First-principles data

strontium calcium magnesium germanide (SrCaMg8Ge6) (I4/mmm, No. 139) / HSE06 hybrid DFT (remark: doubtful: it includes the strain energy of another functional's geometry) / mixing energy relative to SrMg4Ge3 and CaMg4Ge3 in the P4/mmm structure 1.039 meV atom⁻¹